Computed values

We ran HSE06@PBE on K2Na3Ag3Se4 (Cm) (+2% biaxial strain in the (001) plane) and found that its calculated minimum direct energy gap is 1.818 eV.
We ran DFT-LDA on trigonal RuPdNiSi6 (P3m1, No. 156) and found that its lattice constant a is 3.912 Å, its unit-cell edge length c is 9.702 Å, its volumetric mass density is 5.613 g/cm3 and its mean distance to the closest neighbouring atom is 2.366 Å.
We ran GGA-PBEsol on trigonal Mn2PBr (P3m1, No. 156) (on the lattice of Mn2PI) and found that its electronic DOS in a window of about ±0.2 eV centered on the Fermi energy is 0.912 states/eV per atom, its ⟨vF⟩ is 1.730 10⁵ m/s, its spin polarisation of the electronic states near the Fermi level is -63.80 % and its maximum spin magnetic moment on a single atom is 4.056 μ_B.
We ran GGA-PBEsol on cubic KCuWCl6 (F-43m, No. 216) and found that its electronic DOS in a window of about ±0.2 eV centered on the Fermi energy is 0.712 states/eV per atom.
When rhombohedral AgLiCl2 (R-3m, No. 166) (-0.5% uniaxial strain along [0001]) is calculated with GGA-PBEsol, the mean atomic volume is 18 A^3/atom.
We ran PBE+D3(BJ) on ZnPb3O4 (P4mm) and found that its volumetric mass density is 8.486 g/cm3, its mean distance to the closest neighbouring atom is 2.226 Å, its lattice constant a is 4.018 Å, its unit-cell edge length c is 9.102 Å and its average distance from the Pb site to its 4 nearest neighbors is 2.344 Å.
We ran GGA-PBE on tetragonal Ti2HfCN2 (I4/mmm, No. 139) and found that its lattice constant a is 3.134 Å, its unit-cell edge length c is 13.03 Å, its volumetric mass density is 8.154 g/cm3 and its mean distance to the closest neighbouring atom is 2.127 Å.
When cubic Ca2ZrTiO6 (Fm-3m, No. 225) is calculated with GGA-PBEsol, the mean atomic volume is 13 A^3/atom.
When ZnCdSn4O6 (Cm) is calculated with GGA-PBE, the lattice constant a is 9.934 Å, the b-axis lattice constant is 5.517 Å, the unit-cell edge length c is 8.630 Å, the volumetric mass density is 5.712 g/cm3, the mean distance to the closest neighbouring atom is 2.165 Å and the β (conventional cell) is 113.0 degrees.
When AlInGa4P4As2 (Cm) (-1% biaxial strain in the (100) plane) is calculated with HSE06 hybrid DFT, the calculated minimum direct energy gap is 2.245 eV.
We ran MEAM (force field) on L10-ordered FePt (-1% biaxial strain in the (001) plane) and found that its lowest q = 0 optical phonon frequency ν_opt (minus sign if imaginary) is 169.0 1/cm.
When In3P2As (Cm) (-2% biaxial strain in the (001) plane) is calculated with GGA-PBE, the mean atomic volume is 27 A^3/atom.
When tetragonal RbCuTiN2 (P-4m2, No. 115) (-0.75% uniaxial strain along [001]) is calculated with GGA-PBEsol (remark: doubtful), the uniaxial stress σ (positive in tension) is -0.890 GPa.
We ran MACE-MPA-0 (machine-learned potential) on triclinic CaZrC4 (P-1, No. 2) (+1.2% biaxial strain in the (001) plane) and found that its mean atomic volume is 13 A^3/atom.
We ran mBJ on Ga3PAs2 (Cmc21) (on the lattice of Al3PAs2) and found that its hole effective mass (harmonic mean over directions) is 0.260 m_0.
When cubic ScAg3C (Pm-3m, No. 221) is calculated with GGA-PBEsol, the mean atomic volume is 16 A^3/atom.